Task: estimate the G0W0 from r2SCAN, with spin-orbit coupling where it matters, averaged at 300 K result for chalcopyrite magnesium germanium arsenide (start: r²SCAN, carriers: electrons).
Answer: ⟨m_e*⟩ (G₀W₀) 0.12 m₀